Calculated properties

With optB88-vdW//rev-vdW-DF2, we obtain for Al(C2H5)3* → Al(C2H5)2* + C2H5* on Br-precovered, Al-terminated Al3Ta(110) (5.7 Br/nm²) (1.4 nm² cell) (remark: the same calculation in rev-vdW-DF2 missed its lab check on clean surfaces' barriers; an adsorbed state may be short-lived; the barrier may be far too high, as the path may not begin at the reactant's lowest pose; the layer rearranges into a higher form than its reference, and a lower one may exist; only an estimate, as no saddle converged) a forward barrier Ea,fwd, referenced to the adsorbed reactant of 0.39 eV.
With HSE06 on r2SCAN geometries, we obtain for an O atom (bonded to 2 Ga and 1 Zn; 2.52 Å from the defect) at an O vacancy (charge +2; the missing O was bonded to 1 Ga and 3 Zn; nearest metals Zn at 2.4 Å, Zn at 2.5 Å, Zn at 2.6 Å, Ga at 2.7 Å and In at 3.1 Å) in a-In–Ga–Zn–O with cation ratio In:Ga:Zn = 3:2:1 (remark: such values missed their lab check; a learned potential made the glass) a nuclear quadrupole coupling constant C_Q of ¹⁷O of 5.49 MHz.
Calculations on Sn-on-Zn substitutional defect near the amorphous Al2O3/amorphous InGaZn4O7 heterointerface (1.4 Å into the amorphous InGaZn4O7 from interface 2, at a site bonded to 4 O) with HSE (remark: one site in one model; one charge is only metastable; the glass itself may hold the carrier; includes a wider rearrangement of the stack; not converged with the cell's size; this method missed its lab check; includes rebonding) yield an energy of the vertical +1 → +2 charge transition level measured from the valence band edge of amorphous InGaZn4O7 of 0.55 eV, a reorganization energy in the final charge state, q = +1 → +2 of 2.14 eV and a total mass-weighted displacement, +2/+1 of 31.9 amu^½ Å.
With DD-PBE0 on HSE06 geometries, we obtain for the B_Ga–V_As center in zinc-blende GaAs (No. 216) (charge 0, spin 1/2, about Cs symmetry, nucleus: Ga with 4 As at 2.44 to 2.49 Å, 3.9 Å from the atom with the most spin, mean of 2 alike) (remark: this charge is never the stable one; the isotropic part lacks core polarization) an isotropic hf interaction constant a of ⁶⁹Ga of 63.0 MHz and a b(⁶⁹Ga) (axial hf term, A∥ = a + 2b) of 1.36 MHz.
Calculations on gas-phase ligand exchange between RuF5 and TiCl4 to form RuClF4 and TiCl3F with r2SCAN-D4//ωB97X-D3(BJ) (remark: not checked against measurements) yield a ΔHr(T = 298 K) of -82.8 kJ mol⁻¹.
Calculations on Ag_C in C (No. 227) (charge -1, spin 1, about C3v symmetry, nucleus: C with 4 C at 1.52 to 1.55 Å, 3.93 Å from the atom with the most spin, mean of 6 alike) with HSE yield a smallest-magnitude principal value of the ¹³C hyperfine tensor of 15.6 MHz, a principal ¹³C hyperfine coupling constant of intermediate magnitude of 15.6 MHz, a largest-magnitude principal component of the carbon-13 HFC tensor of 21.3 MHz and a core spin-polarisation contribution to the ¹³C Fermi contact term of -1.57 MHz.
Calculations on the etch step (*N)2(*NH)SiCl + HF(g) + H2O(g) → (*N)2SiClF···*NH2 + H2O(g) (HF adding across the Si-N back bond (to *NH), with H2O as the proton's relay) on (0001) surface of β-Si3N4 terminated by NH2 (6.0 nm⁻²) and NH (6.0 nm⁻²) (1.50 nm² cell) with HSE06-D3(BJ)//r2SCAN+rVV10 with a CCSD(T) cluster correction (remark: not checked against measurements; includes a rearrangement after desorption; other bonds change too) yield an E_des of the gaseous product of -1.13 eV.
With harmonic transition-state theory on rev-vdW-DF2, we obtain for CH3I(ads) → CH3(ads) + I(ads) on tetragonal MoSi2(110) (Mo/Si termination) (remark: this method missed its lab check on barriers) a base-10 logarithm of the forward reaction rate constant in s⁻¹ at 200 °C of 6.2, a base-10 logarithm of the forward reaction rate constant in s⁻¹ at 300 °C of 7.3, a base-10 logarithm of the forward reaction rate constant in s⁻¹ at 400 °C of 8.1, a log10(k_rev/s⁻¹) at 300 °C, per site at unit coverages of -0.6 and a reactive sticking coefficient at 300 °C (log10) of -0.1.
With HSE, we obtain for a V_N carrying 2 extra H atoms near the Si3N4 interface with the polar faces of GaN (1.5 Å into the amorphous Si3N4 from interface 1, the Ga face, (0001), of GaN against Si3N4) (remark: one site in one model; the passivant doesn't stay bonded at the defect; the defect moves or rebonds away from this site; this method missed its lab check) a defect transition level (+3/+1) above EV of GaN of 1.11 eV.
With r2SCAN+rVV10//rev-vdW-DF2, we obtain for the reaction AlH* → Al* + H* on Al/Cu-terminated θ-CuAl2(101) (remark: this method puts whole depositions too far uphill) a reaction energy with each species adsorbed separately of -0.44 eV.
Calculations on Na on In's site in InAl3As4 (P-43m) (an ordered alloy) with HSE (remark: not converged with the cell's size) yield a luminescence band width at room temperature for capture of an electron by the defect with charge -1 of 0.34 eV.
Calculations on an O atom (bonded to 1 In and 2 Ga; 3.38 Å from the defect) at an O vacancy (charge +2; the missing O was bonded to 3 In and 1 Ga; nearest metals Ga at 1.8 Å, In at 2.1 Å, In at 2.1 Å, In at 2.6 Å and Ga at 3.8 Å) in amorphous In-Ga-O with In:Ga = 2:1 with r²SCAN (remark: not checked against measurements; a learned potential made the glass; includes a lasting rearrangement of the glass; without the cell's charged background, about 0.2 eV higher per unit of positive charge; with the core hole its sign may differ) yield an O 1s BE shift (initial state only) vs. mean O BE of the defect-free film of 0.54 eV and a ΔEB(O 1s, initial state) with respect to the same site in the defect-free cell of -0.11 eV.